DFT results

Calculations on a La_{i} center in La2O5Ti [Pnma] with r2SCAN with HSE06 band edges (remark: further charges may be stable) yield a charge-state transition level (+2/+3) referenced to the VBM of 3.82 eV, a charge-state transition level (+2/+3) under the CBM of 1.30 eV, a charge-state transition level (+1/+2) referenced to the VBM of 3.95 eV and a charge-state transition level (+1/+2) under the CBM of 1.17 eV.

Calculations on a Be_{i} center in ordered BeSe0.5S0.5 [I-42d] with DD-RSH-CAM (remark: further charges may be stable) yield a charge-state transition level (0/+2) referenced to the VBM of 3.16 eV and a charge-state transition level (0/+2) under the CBM of 1.05 eV.

With r2SCAN with HSE06 band edges, we obtain for N vacancy in alpha-Si3N4 [P31c] (site 2a at 0 0 0.29) a charge-state transition level (0/+1) referenced to the VBM of 2.65 eV, a charge-state transition level (0/+1) under the CBM of 3.49 eV, a charge-state transition level (-1/0) referenced to the VBM of 3.26 eV, a charge-state transition level (-1/0) under the CBM of 2.87 eV, a charge-state transition level (-2/-1) referenced to the VBM of 5.08 eV and a charge-state transition level (-2/-1) under the CBM of 1.05 eV.

With HSE06, we obtain for Na on Pr's site in NaPrO2 [I41/amd] (remark: further charges may be stable; 4f levels left out) a charge-state transition level (-2/0) referenced to the VBM of 1.01 eV and a charge-state transition level (-2/0) under the CBM of 3.73 eV.

With r²SCAN, we obtain for H_{i}–P_{Si} in 3C-CSi a charge-state transition level (0/+2) referenced to the VBM of 0.92 eV.

Calculations on an O_{N} center in C2H9BKN [P21/c] with HSE06 yield a charge-state transition level (0/+1) referenced to the VBM of 2.02 eV, a charge-state transition level (0/+1) under the CBM of 3.00 eV, a charge-state transition level (-1/0) referenced to the VBM of 3.89 eV and a charge-state transition level (-1/0) under the CBM of 1.13 eV.

Calculations on a Ho_{Hg} center in ordered Mg0.25Hg0.25Cd0.5Se [I-42m] with HSE06 (remark: 4f levels left out) yield a charge-state transition level (0/+1) referenced to the VBM of 1.59 eV and a charge-state transition level (0/+1) under the CBM of 0.01 eV.

With HSE06, we obtain for a Sb_{Sn} center in ordered ZnSnAs1.5P0.5 [C2] a charge-state transition level (0/+1) referenced to the VBM of 0.97 eV and a charge-state transition level (0/+1) under the CBM of 0.00 eV.